Calculated properties

Mg2Rh5BeB2 (magnesium rhodium beryllium boride) (space group P4/mbm, no. 127); DFT-r2SCAN; states at the Fermi level per eV per atom of its element (Rh 4d) 0.37; states at the Fermi level per eV per atom of its element (B 2p) 0.15
Sr3Zn3Ga (space group C2/m); DFT-r2SCAN; states at the Fermi level per eV per atom of its element (Sr 4d) 0.82; states at the Fermi level per eV per atom of its element (Zn 3d) 0.008; states at the Fermi level per eV per atom of its element (Ga 4s) 0.024; states at the Fermi level per eV per atom of its element (Ga 4p) 0.68
ScHfFeRu (space group P4mm); DFT-r2SCAN; states at the Fermi level per eV per atom of its element (Sc 3d) 0.43; states at the Fermi level per eV per atom of its element (Hf 5d) 0.30; states at the Fermi level per eV per atom of its element (Fe 3d) 1.70; states at the Fermi level per eV per atom of its element (Ru 4d) 0.27
La3Cu4Zn4 intermetallic (space group Immm, no. 71); DFT-r2SCAN; states at the Fermi level per eV per atom of its element (La 5d) 1.27; states at the Fermi level per eV per atom of its element (La 4f) 0.14; states at the Fermi level per eV per atom of its element (Cu 3d) 0.080; states at the Fermi level per eV per atom of its element (Zn 3d) 0.010
Co4PtIn5 intermetallic (space group P4/mmm, no. 123); DFT-r2SCAN; states at the Fermi level per eV per atom of its element (Co 3d) 0.71; states at the Fermi level per eV per atom of its element (Pt 5d) 0.27; states at the Fermi level per eV per atom of its element (In 5s) 0.024; states at the Fermi level per eV per atom of its element (In 5p) 0.15
La2FeCoGe2C (space group Cm, no. 8); DFT-r2SCAN; states at the Fermi level per eV per atom of its element (La 5d) 0.33; states at the Fermi level per eV per atom of its element (La 4f) 0.052; states at the Fermi level per eV per atom of its element (Fe 3d) 0.45; states at the Fermi level per eV per atom of its element (Co 3d) 0.45; states at the Fermi level per eV per atom of its element (Ge 4s) 0.014; states at the Fermi level per eV per atom of its element (Ge 4p) 0.19
Zr2Ag2GeSiAs2 (space group P-4m2); DFT-r2SCAN; states at the Fermi level per eV per atom of its element (Zr 4d) 0.34; states at the Fermi level per eV per atom of its element (Ag 4d) 0.022; states at the Fermi level per eV per atom of its element (Ge 4s) 0.027; states at the Fermi level per eV per atom of its element (Ge 4p) 0.16; states at the Fermi level per eV per atom of its element (Si 3p) 0.18; states at the Fermi level per eV per atom of its element (As 4s) 0.004
Sc2Rh5Ge (scandium rhodium germanide) (space group Pbam, no. 55); DFT-r2SCAN; states at the Fermi level per eV per atom of its element (Sc 3d) 0.21; states at the Fermi level per eV per atom of its element (Rh 4d) 0.66; states at the Fermi level per eV per atom of its element (Ge 4s) 0.018; states at the Fermi level per eV per atom of its element (Ge 4p) 0.26